| compound | symmetry | case | functional | remark | result |
|---|---|---|---|---|---|
| Y<sub>4</sub>Sb<sub>3</sub>Bi | No. 221 | Te<sub>Bi</sub> center, 1 out of 4 | rMS-RPBEl | - | theoretical gap between filled and empty levels 0.000 eV |
| tungsten dioxide (WO<sub>2</sub>) | No. 225 | In<sub>W</sub> center, 1 out of 8 | DFT (r2SCAN) | - | lattice constant a 4.938 Å; mean distance from the doped site to its 8 nearest neighbours 2.295 Å; change in volume per atom 2.134 % |
| RhGeTe | Pbca | (100) surface, 9.5 Å film | DFT (PBEsol) | - | ionization energy 4.8 eV |
| ScTi2Zn6 | P6/mmm | (10-10) surface, 6.4 Å film | hybrid DFT (HSE06) | - | theoretical band gap 0.0 eV |
| zinc-blende mercury sulfide | - | vanadium substituting for mercury, 1 out of 27 | HISS | - | net spin moment of the cell 3 μB; largest spin moment on one atom 1.843 μB |
| L12 PtCu<sub>3</sub> | - | Mo<sub>Cu</sub> center, 1 out of 24 | DFT (PBEsol) | - | substitution energy 0.5 eV |
| iridium trifluoride (IrF<sub>3</sub>) | No. 167 | (11-20) slab, film thickness 4.9 Å | r2SCAN+SOC | - | electron affinity 5.9 eV |
| Zr<sub>2</sub>AuB<sub>2</sub> | No. 65 | Sc<sub>Zr</sub> center, 1 out of 12 | DFT (PBEsol) | - | density of states within about 0.4 eV of the Fermi level 0.488 states/eV per atom |
| Sr4Ta2PN5 | P1 | close pair | MS-B86bl | doubtful: it includes the strain energy of another functional's geometry | interaction energy of the pair (negative for attraction) -0.572 eV |
| Au<sub>4</sub>Ag<sub>3</sub>Bi | No. 51 | neutral Au<sub>Ag</sub> center (site 1 of 3), relative to the pure elements, supercell of 32 atoms | AM05 | doubtful: it includes the strain energy of another functional's geometry | formation energy 0.1 eV |
| Ca<sub>3</sub>Pd<sub>2</sub> | No. 127 | - | hybrid DFT (HSE06) | - | theoretical band gap 0.0 eV |
| Mn<sub>3</sub>Fe<sub>4</sub>Co | No. 25 | - | DFT (r2SCAN) | doubtful: the cell isn't fully relaxed | density of states within about 0.4 eV of the Fermi level 0.616 states/eV per atom; spin polarisation near the Fermi level -42.41 %; shear modulus (Hill average) 52.49 GPa; Young's modulus (Hill average) 140.2 GPa; highest zone-centre vibration of the computed cell 303.3 cm⁻¹; largest spin moment on one atom 3.629 μB |
| NaScP2S6 | Fdd2 | Ge substituting for P, 12.5% Ge | DFT (r2SCAN) | - | theoretical widest gap near the Fermi level 2.396 eV; theoretical gap between filled and empty levels 0.302 eV |
| Ba2LaRuO6 | R-3, rhombohedral | point defect N_O, 1 in 18 | DFT (r2SCAN) | not the ground state | net spin moment of the cell 6 μB; largest spin moment on one atom 1.807 μB |
| PdAuCuSn2 | P3m1 | - | MACE-MPA-0 (machine-learned potential) | - | shear modulus (Hill average) 14.65 GPa; Young's modulus (Hill average) 41.68 GPa; elastic constant C11 113.0 GPa; elastic constant C12 88.93 GPa; elastic constant C13 67.19 GPa; elastic constant C33 135.0 GPa |
| La<sub>9</sub>Ru<sub>4</sub>In<sub>5</sub> | No. 139 | Mg<sub>In</sub> center (8-fold site), 1 out of 10 | DFT (r2SCAN) | - | lattice constant a 10.89 Å; lattice constant c 8.385 Å; mean distance from the doped site to its 8 nearest neighbours 3.487 Å; change in volume per atom 0.191 % |
| FeCo<sub>2</sub>Ni<sub>5</sub> | No. 65 | - | hybrid DFT (HSE06) | - | theoretical band gap 0.0 eV |
| Mg<sub>2</sub>YAs<sub>2</sub> | No. 164 | - | PET-MAD-S 1.6 (machine-learned potential) | - | bulk modulus 64 GPa |
| Sr<sub>3</sub>Ca<sub>2</sub>Sb<sub>3</sub> | No. 193 | neutral Sr<sub>Ca</sub> center, relative to the pure elements, supercell of 32 atoms | r2SCAN-L | doubtful: it includes the strain energy of another functional's geometry | formation energy -0.1 eV |
| Y<sub>3</sub>Sc<sub>2</sub>InN<sub>6</sub> | No. 99 | neutral V<sub>Y</sub> center (site 2 of 3), periodic cell with 48 atoms | DFT (r2SCAN) | doubtful: the moment doesn't fit the electron count, so bands are partly filled on this k-mesh | theoretical gap between filled and empty levels 0.000 eV; theoretical widest gap near the Fermi level 0.481 eV |
| BeZnS2 | P-4m2 | - | DD-PBE0 | - | theoretical widest gap near the Fermi level 4.417 eV; theoretical gap between filled and empty levels 4.417 eV |
| Cu<sub>3</sub>Pd<sub>3</sub>In<sub>2</sub>SnSb | No. 6 | - | MACE-MPA-0 (machine-learned potential) | - | volume 19 Å³/atom |
| VSiC2 | P3m1 | neutral C vacancy (site 1 of 6), 48-atom cell | r2SCAN+D3(BJ) | - | density of states within about 0.4 eV of the Fermi level 0.367 states/eV per atom |
| BaTeI | Immm | - | SevenNet-0 (machine-learned potential) | - | shear modulus (Hill average) 6.56 GPa; Young's modulus (Hill average) 17.45 GPa; Poisson's ratio (Hill average) 0.330; longitudinal speed of sound in a polycrystal 2.317 km/s; transverse speed of sound in a polycrystal 1.167 km/s; elastic Debye temperature 109.5 K |
| Ba2PrSbO6 | R-3 | neutral Pr vacancy, 40-atom cell | HISS | doubtful | theoretical widest gap near the Fermi level 3.498 eV |
| ZnHg<sub>2</sub>In<sub>3</sub>P<sub>3</sub>S<sub>3</sub> | No. 8 | - | PET-MAD-S 1.6+D3(BJ) (machine-learned potential) | - | volume 24 Å³/atom |
| ZrNi<sub>2</sub>Si<sub>2</sub> | No. 139 | (100) slab, film thickness 7.5 Å | vdW-DF-cx | doubtful: it includes the strain energy of another functional's geometry | surface energy 2.7 J/m2 |
| MnPbTeO6 | P312 | (11-20) surface, 10.2 Å film | HISS | not the ground state | theoretical band gap 3.1 eV |
| zircon-type EuCrO<sub>4</sub> | - | (110) slab, film thickness 7.7 Å | DFT (r2SCAN) | - | net magnetic moment 1.2 μB/atom |
| YGaAl<sub>2</sub> | No. 123 | neutral V<sub>Al</sub> center, relative to the pure elements, supercell of 32 atoms | PET-OMat-S (machine-learned potential) | - | formation energy 0.9 eV |
| Y<sub>4</sub>RuPt<sub>3</sub> | No. 123 | neutral V<sub>Pt</sub> center (site 1 of 2), relative to the pure elements, supercell of 32 atoms | DFT (PBEsol) | - | formation energy 2.1 eV |
| TiPtCoCu | No. 11 | - | EAM (force field) | - | volume 13 Å³/atom |